ωB97M-V//ωB97X-D3(BJ) gives the reaction RuCl2(CO)4(g) → RuCl(CO)4(g) + Cl(g) (remark: not checked against measurements) a dissociation energy at 0 K of 3.20 eV.